Calculated properties

r2SCAN meta-GGA run on amorphous phase of InGaZnO4 (3 K/ps quench), O atom (bonded to 2 Ga and 1 Zn; to 3 Ga and 1 Zn without the defect; 3.18 Å from the defect) at an O vacancy (charge +2; the missing O was bonded to 1 In and 2 Ga; nearest metals Ga at 2.2 Å, In at 2.5 Å, Ga at 2.7 Å, Ga at 3.2 Å and In at 3.7 Å) (remark: not checked against measurements; a learned potential made the glass; includes a lasting rearrangement of the glass; without the cell's charged background, about 0.2 eV higher per unit of positive charge; with the core hole its sign may differ) finished: initial-state O 1s core-level binding energy shift relative to the O average in the defect-free film = 0.49 eV, O 1s binding energy shift in the initial-state approximation, relative to the same atom without the defect = -0.07 eV
scalar-relativistic Hartree-Fock run on isolated system of one neutral neon atom and one neutral copper atom, lowest-energy state found, with respect to the isolated atoms (remark: not checked against measurements) finished: interaction energy at a separation of 1.6 Å = 3.043 eV, interaction energy at a separation of 1.8 Å = 1.608 eV, interaction energy at a separation of 2 Å = 0.987 eV, interaction energy at a separation of 2.2 Å = 0.684 eV, interaction energy at a separation of 2.4 Å = 0.463 eV, interaction energy at a separation of 2.6 Å = 0.288 eV
r2SCAN+rVV10 run on HNMe2 adsorbed on fluorinated monoclinic HfO2(001), with 7.6 bridging F per nm², coverage 0.95 × 10¹⁴ cm⁻², molecular state (remark: not checked against measurements; one of several forms of this termination; the surface is metastable, as it has a lower form) finished: electronic adsorption energy ΔE_ads, exothermic negative = -1.80 eV
r2SCAN+rVV10 run on hydroxylated (101) face of α-cristobalite (SiO2) bearing 4.9 Q³ silanols per nm², etch step (*O)2SiF2 + HCOOH(g) → (*O)SiF2(OCHO) + *OH (HCOOH breaking the Si-O back bond; once the site has reacted with 1 HF), 1.63 nm² surface cell (remark: this method missed its lab check on barriers; a higher saddle may lie on the way) finished: barrier height ΔE‡ above the adsorbed pre-reaction complex = 0.75 eV, transition-state energy minus the sum of the isolated reactant energies = 0.07 eV, backward barrier = 0.07 eV, largest energy rise from any state to a later one on the reaction profile (overall barrier) = 0.75 eV
ωB97M-V/C-PCM//B3LYP-D4 run on the aqueous cleavage of the Si-O bond of Si(OH)3-OH by HF, no further explicit waters, etchant at 1 mol/L, an alternative to the lowest path found, associative path (remark: this method missed its lab check) finished: free energy of activation ΔG_act (25 °C, max. rise from reactants or any prior minimum) = 100.3 kJ/mol
HSE06 hybrid DFT run on wurtzite aluminium nitride, Al-on-N antisite, charge +1, spin 3/2, about C3v symmetry, nucleus: Al with 4 N at 1.87 to 1.90 Å, 4.91 Å from the atom with the most spin, mean of 6 alike (remark: the sign means little, as η is near 1) finished: ²⁷Al nuclear quadrupole coupling constant (NQCC) = -2.61 MHz, η = 0.93
r2SCAN with HSE06 band edges run on zircon (ZrSiO4), Ir substitutional on Zr (remark: such peaks were too low in GaN) finished: emission peak energy for radiative electron capture in charge state 0 = 2.98 eV
scalar-relativistic MP2 run on isolated system of one neutral gallium atom and one neutral cesium atom, lowest state found, impact parameter b = 0, vs. Ecm (remark: not checked against measurements) finished: minimum internuclear distance at a collision energy of 1000 eV = 0.659 Å, minimum internuclear distance at a collision energy of 3000 eV = 0.4668 Å
PBE0-D3(BJ)//ωB97X-D3(BJ) run on gas-phase dissociative electron attachment e⁻ + MoO2Cl(OEt) → MoO2Cl⁻ + OEt (remark: not checked against measurements; a ground state's spin is unsure; a structure keeps a stray imaginary mode) finished: thermochemical onset at 0 K = 1.59 eV
RPBE//rev-vdW-DF2 run on decomposition of the NO adsorbate to N and O adatoms on ruthenium (0001) (remark: not checked against measurements) finished: reaction energy at infinite separation of the adsorbed species = -2.04 eV
CCSD(T)//ωB97X-D3(BJ) run on the gas-phase dissociation SiH2(NSi2H6) → SiH2 + NSi2H6 (remark: not checked against measurements) finished: BDE(0 K) = 3.75 eV
DFT (PBEsol) run on Si(001)-(2×1) surface covered with adsorbed hydrogen, band of the Ge-H stretch of GeH bonded to Ge and two Si (2 modes per cell) at the reacting site after the step H* + H* → H2(g) (with one atom from each of two neighbouring top atoms that aren't dimerised (GeH-H and GeH-H); each site atom also has an outer H), cell area 2.4 nm² (remark: not checked against measurements; the product may have lower forms) finished: IR intensity per cell with the field normal to the surface = 41 km/mol
r2SCAN ΔSCF on r2SCAN+rVV10 geometries run on bare (100) face of TiN, C atom (bonded to 3 H and S) of intact adsorbed MeSO3H, adsorbed at an areal density of 0.86/nm² (remark: not checked against measurements; at best metastable, as a reacted form is lower) finished: core-level C 1s binding-energy shift (relative to C bonded to 3 H and S in gaseous MeSO3H, after adding the adsorbate-free surface's work function) = -1.93 eV, initial-state part of the C 1s shift (relative to C bonded to 3 H and S in gaseous MeSO3H, after adding the adsorbate-free surface's work function) = 0.56 eV, final-state (screening) part of the C 1s shift (relative to C bonded to 3 H and S in gaseous MeSO3H, after adding the adsorbate-free surface's work function) = -2.49 eV
rev-vdW-DF2 run on reaction Mo((CH3)3CN)* → Mo(CH3C(CH2)(CH3)N)* + H* on Mo(321) finished: r(C···H) of the scissile bond in the transition structure = 1.58 Å, abs(ν_imag) at the TS, rigid slab = 1063 cm⁻¹, q_Bader(ads) at the TS = -0.94 e, ZPVE correction to the forward barrier height = -0.17 eV
harmonic transition-state theory on rev-vdW-DF2 run on the reaction chain-C6* → CCCCC* + C* on Ir(211), chain-C6: a chain of bare carbon atoms (remark: this method missed its lab check on barriers; a much lower path may exist) finished: log10 of the forward rate constant in s⁻¹ at 200 °C = 0.8, log10 of the forward rate constant in s⁻¹ at 300 °C = 3.2, log10 of the forward rate constant in s⁻¹ at 400 °C = 4.8, log10(k_rev/s⁻¹) at 300 °C, per site at unit coverages = -0.8
ωB97M-V/SMD//B3LYP-D4 run on the second transition state in the aqueous cleavage of the Ge-O bond of GeCl(OH)2-OGeH3 (a cluster model of GeO2) by HF2⁻, 3 further explicit waters, etchant at 1 mol/L, associative path; at this point: H transfer finished: WBI(Ge–O_leaving) = 0.51, q_IAO(central Ge) = 1.64 e, IAO partial charge of the leaving oxygen atom = -0.84 e
ωB97X-D3(BJ) run on the transition state of the gas-phase abstraction SiHCl3 + CH3 → SiHCl2 + CH3Cl, doublet path finished: magnitude of ν_imag = 423 cm⁻¹, Hirshfeld fragment charge (first reactant) = -0.08 e, net unpaired spin population on the atoms from the first reactant = 0.67
PBEsol on HSE06 geometries run on 4H-carborundum (P6_3mc), O interstitial next to a Si monovacancy, 4H polytype, charge +1, spin 1/2, on the hexagonal site of Si, about Cs symmetry, nucleus: Si with 4 C at 1.84 to 1.89 Å, 1.84 Å from the atom with the most spin, mean of 3 alike (remark: a lower, rearranged state exists) finished: spin density integrated over the atom's Voronoi cell = 0.014 electrons
vdW-DF2 run on bare Re(0001) with adsorbed AlMe2Cl, coverage 0.95 × 10¹⁴ cm⁻², molecular state (remark: the same calculation in r2SCAN+rVV10 missed its lab check; counts from the monomer, though the vapour can be largely dimers; at best metastable, as a reacted form is lower in r2SCAN+rVV10) finished: electronic adsorption energy ΔE_ads, exothermic negative = -0.99 eV
r2SCAN+rVV10 run on Cu_5 on W(110)-(2×1)-O (0.5 ML, threefold hollow sites) (remark: this method missed its lab check; reactions weren't searched for, so a lower one may exist) finished: energy of a surface-bond-breaking form relative to the ground-state intact form = -0.29 eV
DFT (PBEsol) run on zinc-blende GeSi (F-43m), Ni on Si's site, ordered model, neutral (remark: rough, as its electronic state depends on the k-points) finished: nearest-neighbor Ni–Ge distance (4 Ge atoms) = 2.28 Å
ωB97M(2)//PBE0-D3(BJ) run on the gas-phase reaction MoCl3(OiPr)2 → MoCl2(OiPr)2 + Cl finished: bond-breaking enthalpy at 298 K = 282.1 kJ/mol
HSE06 ΔSCF on r2SCAN geometries run on amorphous In-Ga-Zn oxide (In:Ga:Zn = 2:1:2), O atom (neighbours Ga at 1.97 Å (which has 3 O), Zn at 2.01 Å (4 O), In at 2.15 Å (4 O), In at 2.32 Å (6 O); 2.5 Å from the defect) at an O vacancy (charge 0; the missing O was bonded to 1 In, 1 Ga and 1 Zn; nearest metals Ga at 1.5 Å, Zn at 1.6 Å, In at 2.2 Å, Zn at 3.3 Å and Zn at 3.4 Å) (remark: not checked against measurements; a learned potential made the glass) finished: ΔBE(O 1s) relative to the O mean in the defect-free film = 0.13 eV
rev-vdW-DF2 run on SiClCH2CHCH2 adsorbed on Ni-terminated δ-Ni2Si(100) (axes b < a < c) (remark: this method missed its lab check) finished: formation energy relative to CH4(g), SiH4(g), HCl(g) and H2(g) = 0.06 eV